First-principles data

transition-state theory on rev-vdW-DF2//r²SCAN+rVV10 predicts that the reaction O-Zr(C5H5)(OH)2* + H2O → O-Zr(OH)3* + CpH (co-reactant's ligand exchange; following O-H* + ZrCp(NMe2)3 → O-Zr(C5H5)(NMe2)2* + HNMe2 and then O-Zr(C5H5)(NMe2)2* + H2O → O-Zr(C5H5)(NMe2)(OH)* + HNMe2 and then O-Zr(C5H5)(NMe2)(OH)* + H2O → O-Zr(C5H5)(OH)2* + HNMe2; the grafted Zr is bonded to one O of the surface) on SiO₂(101) (α-cristobalite, 4.9 single silanols/nm²) (1.63 nm² surface cell) (remark: r2SCAN+rVV10 missed its lab check on barriers; a higher saddle may lie on the way; a lower path may exist) has a lg(k/s⁻¹) for passage over the barrier from the adsorbed state at 300 °C of 5.8 and a lg(k/s⁻¹) for passage over the barrier from the adsorbed state at 400 °C of 6.9.
transition-state theory on HSE06-D3(BJ)//r²SCAN+rVV10 predicts that the reaction Si-H* + In(acac)3 → Si-In(acac)2* + Hacac (ligand exchange on a hydrogen-ended surface) on H-terminated Si(100)-(2×1) with one H per dimer atom (1.18 nm² surface cell) (remark: not checked against measurements; crowded by its periodic images) has a lg(k/s⁻¹) for passage over the barrier from the adsorbed state at 100 °C of -9.8, a lg(k/s⁻¹) for passage over the barrier from the adsorbed state at 200 °C of -5.0, a lg(k/s⁻¹) for passage over the barrier from the adsorbed state at 300 °C of -1.8 and a lg(k/s⁻¹) for passage over the barrier from the adsorbed state at 400 °C of 0.4.
transition-state theory on r²SCAN+rVV10 predicts that the reaction Ga(CH3)2* + H* → GaCH3* + CH4(g) (elimination from an adsorbed fragment; the group's CH3 leaves with the other site's H) at two bonded surface atoms (Ge-Ga(CH3)2 and Ge-H) on silicon (110) passivated with hydrogen except at the sites involved (1.25 nm² surface cell) (remark: not checked against measurements) has a log10 of the first-order rate constant for barrier crossing in 1/s at 400 °C of -0.1, a log10 of the first-order rate constant for barrier crossing in 1/s at 600 °C of 2.9, a log10 of the first-order rate constant for barrier crossing in 1/s at 800 °C of 4.8 and a log10 of the first-order rate constant for barrier crossing in 1/s at 1000 °C of 6.1.
transition-state theory on RPBE//r²SCAN+rVV10 gives the etch step (*Ge)2Ge(OH)2 + H2O(g) + H2O(g) → (*Ge)Ge(OH)3 + *GeH + H2O(g) (H2O breaking the Ge-Ge back bond, with a second H2O as the proton's relay; once the site has reacted with 1 H2O) on H-terminated Ge(100)-(2×1) (one H per dimer atom) (1.28 nm² supercell) (remark: r2SCAN+rVV10 missed its lab check on barriers) a log10 of the rate constant in s⁻¹ for passage from the adsorbed state through the TS at 25 °C of -25.3 and a log10 of the rate constant in s⁻¹ for passage from the adsorbed state through the TS at 250 °C of -9.4.